DFT results

Task: estimate the optB88-vdW//rev-vdW-DF2 result for dissociation of adsorbed cyclo[CCCH2CH2CCCH2CH] into cyclo[CCCH2CH2CCCHCH]* and H* on Ir(100) (remark: not checked against measurements).
Answer: surface reaction energy ΔE, each adsorbate in its own cell -0.09 eV

Q: What does r2SCAN+rVV10 give for NF3 on hydroxylated wurtzite ZnO(0001) (5.6 bridging OH/nm²) (molecularly adsorbed at 0.92 per nm²) (remark: the slab has an unscreened polarization field; at best metastable, as a reacted form is lower in r2SCAN+rVV10)?
A: The q_ads (Bader, net) is -0.04 e and the ΔE_vac on adsorption is 0.07 eV.

Q: What does PBE0-D3(BJ) on r2SCAN+rVV10 geometries give for the reaction Si-N + H2 → Si-H + H-N of one molecule with one Si-N bond in hydrogenated amorphous SiCN with 21 atomic percent hydrogen (simulated as Si46N32C26H28) (one site chosen for a low TS energy: bond length 1.94 Å, Si under attack bound to 2 N and 2 C, departing N bound to 3 Si at 103° and 144° from the bond) (remark: barely checked against measurements; the glass is a bond-switching model; this glass's gap and easiest reactions may be those of defects; probably about 0.2 eV too low, to judge by coupled cluster on molecules)?
A: The relative TS energy ΔETS (w.r.t. the gas-phase reactant and guest-free glass) is 0.99 eV and the energy barrier relative to the most stable pre-reaction complex at the bond is 0.69 eV.

Q: What does r2SCAN+rVV10//rev-vdW-DF2 give for the reaction Ti(N(CH3)2)3Cp(g) + 2 H2(g) + 2 SiH4(g) → TiSi2(s) + 3 HCN(g) + 8 CH4(g) (remark: this method missed its lab check, putting depositions too far uphill)?
A: The electronic contribution to the reaction energy is -1.94 eV, the reaction free energy at 200 °C with each gas at 1 bar is -5.96 eV, the reaction free energy at 300 °C with each gas at 1 bar is -6.84 eV and the reaction free energy at 400 °C with each gas at 1 bar is -7.71 eV.

Task: estimate the PBEsol on HSE06 geometries result for the O vacancy next to O-site S in monoclinic gallium oxide (charge +1, spin 1/2, on the O site with 3 Ga at a mean 1.91 Å and the O site with 3 Ga at a mean 1.91 Å, about C1 symmetry, nucleus: Ga with 5 O at 1.93 to 2.09 Å and 1 S at 2.37 Å, 4.5 Å from the atom with the most spin) (remark: this charge is never the stable one; the isotropic part lacks core polarization).
Answer: gallium-69 contact hyperfine constant 145 MHz and axial hyperfine coupling constant b of ⁶⁹Ga (with A∥ = a + 2b) 3.84 MHz

Q: What does PBEsol + Landauer transport give for the fcc Rh Σ3(112)[1-10] symmetric tilt GB with W solute (substitutional at Rh site, 2.83 solute atoms/nm²) (remark: the same calculation in r2SCAN missed its lab check on pure metals' clean boundaries; the solute hardly binds there; the solute's site lies off the boundary plane; may not be converged)?
A: The increase in resistance-area product over the clean boundary is 0.070 fΩ m², the ASR (area-specific resistance) is 0.456 fΩ m², the mean electron reflectivity is 51.2 % and the area-normalized Landauer conductance is 1.123 ×10¹⁵ S/m².

Task: estimate the r2SCAN+rVV10 with HSE06 band edges result for Te-site H in monoclinic BiSbTe3 (space group P2/m, monoclinic) (ordered alloy, 2n site, 1 Sb + 2 Bi nearest neighbours at a mean 3.04 Å, under the growth conditions most favourable to the defect, Δμ_H = -0.71 eV, Δμ_Te = -0.22 eV) (remark: an unsure finite-size correction; not checked against measurements).
Answer: defect formation energy ΔHD,q (q = -1, EF = EV) 2.68 eV

Task: estimate the RPBE ΔSCF on r2SCAN+rVV10 geometries result for a C atom (bonded to 3 H and C; C-C 1.51 Å) of intact adsorbed acetylacetone (enol) on pristine Pt(111) (at a coverage of 0.94/nm²) (remark: not checked against measurements).
Answer: core-level C 1s binding-energy shift (relative to C bonded to 3 H and C in gaseous Hacac, 1.50 Å from its heavy neighbour, after adding the adsorbate-free surface's work function) -1.15 eV